* bilayer of GaSe-type Ga2SSe (S-Ga-Ga-Se from the bottom) on GaSe sliding from AbbA BaaB to AbbA CbbC stacking, stacking written from the bottom layer up, anion sites capitalized, lattice mismatch fully accommodated by strain: r²SCAN+rVV10 (remark: not checked against measurements; the shear stress is rough) peak interlayer shear stress (out of AbbA BaaB stacking) 278 MPa
* bilayer of H-WSeTe (Se-W-Te from the bottom) sliding from AbA BcB to AbA CaC stacking, stacking written from the bottom layer up, anion sites capitalized: DFT-LDA (remark: not checked against measurements) peak interlayer shear stress (out of AbA BcB stacking) 685 MPa
* parallel bilayer of H-WTe2 on PtS2 sliding from AbC AbA to AbC BcB stacking, stacking written from the bottom layer up, anion sites capitalized, lattice mismatch fully accommodated by strain: DFT-LDA (remark: not checked against measurements) peak interlayer shear stress (out of AbC BcB stacking) 700 MPa
* a parallel bilayer of GaSe sliding from AbbA BccB to AbbA CaaC stacking, under a vertical pressure of 1 GPa, sites lettered from the bottom, anions in capitals: r²SCAN+rVV10 (remark: not checked against measurements; the shear stress is rough) peak interlayer shear stress 429 MPa